Q: What does DD-PBE0 on HSE06 geometries give for Sb_N in GaN (charge +2, spin 1, about C1 symmetry, nucleus: Ga with 3 N at 1.89 to 1.90 Å and 1 Sb at 2.51 Å, 2.51 Å from the atom with the most spin) (remark: the ground state is unsure)?
A: The ⁶⁹Ga nuclear quadrupole coupling eQV_zz/h is 60.0 MHz and the integrated spin magnetization in the atom's Voronoi volume is 0.103 electrons.